{"formula": "Zr2NbN3", "sg": "Immm", "xc": "SOGGA", "E_form [eV per atom]": -1.7}
{"formula": "LaRh2In2B", "sg": "P4/mmm", "xc": "LDA", "remark": "doubtful: it includes the strain energy of another functional's geometry", "E_form [eV per atom]": -0.5}
{"formula": "Zn4S3Te", "sg": "P-4m2", "xc": "r²SCAN", "E_form [eV per atom]": -0.8}
{"formula": "LaYV2O8", "sg": "I-4m2", "xc": "r²SCAN", "E_form [eV per atom]": -3.3}
{"formula": "CsK3AuCl3", "sg": "Pm-3m", "xc": "BEEF-vdW", "E_form [eV per atom]": -1.7}
{"formula": "Ba2PtCuSb2", "sg": "P-6m2", "xc": "mBEEF", "E_form [eV per atom]": -1.0}
{"formula": "ScPtP", "sg": "F-43m", "xc": "LAK", "E_form [eV per atom]": -1.2}
{"formula": "LaYGaGe", "sg": "Amm2", "xc": "GGA-PBEsol", "E_form [eV per atom]": -0.8}
{"formula": "Zr3TaSi4Te4", "sg": "I4mm", "xc": "r2SCAN+D3(BJ)", "E_form [eV per atom]": -0.8}
{"formula": "Sn2Sb2Te5", "sg": "P-3m1", "xc": "r2SCAN+SOC", "remark": "doubtful: it includes the strain energy of another functional's geometry", "E_form [eV per atom]": -0.2}
{"formula": "vacancy-ordered double perovskite Rb2SnCl6", "xc": "PBEsol+SOC", "E_form [eV per atom]": -1.6, "observed": "formation enthalpy = -1529 kJ/mol (single crystal, 298 K)"}
{"formula": "KAlSe2O8", "sg": "C2/m", "xc": "r2SCAN+D3(BJ)", "remark": "doubtful: it includes the strain energy of another functional's geometry", "E_form [eV per atom]": -1.5}
{"formula": "Au3Cu", "sg": "P4/mmm", "xc": "GGA-PBEsol", "E_form [eV per atom]": 0.0, "observed": "Au3Cu (phase not stated): formation enthalpy = -16.1 kJ/mol, or -0.0417 eV/atom (298 K)"}
{"formula": "Sr3VO4", "sg": "P2/c", "xc": "r²SCAN", "E_form [eV per atom]": -2.7}
{"formula": "SrTiPt2Ga", "sg": "I-4m2", "xc": "PET-MAD-S 1.6 (machine-learned potential)", "E_form [eV per atom]": -0.9}
{"formula": "Zr4FeNi", "sg": "P4/mmm", "xc": "HSE", "remark": "doubtful", "E_form [eV per atom]": -0.1}